Simulation summary

## Y2S3 [Fddd], on the lattice of Sc2S3
mBEEF results
strong-absorption onset (α = 10 μm⁻¹): 2.661 eV
reflectance at 589 nm: 23.06 %
refractive index n (λ = 589 nm): 2.848
extinction coefficient k at 589 nm: 0.001
refractive index n (λ = 193 nm): 2.453
extinction coefficient k at 193 nm: 1.367
observed: unstrained Y2S3 (P21/m): refractive index = 2.61 (at 589 nm, only one index listed)

## Ba₂Bi₂S₇ [Imma]
DFT (r2SCAN) results
heat of formation: -0.86 eV atom⁻¹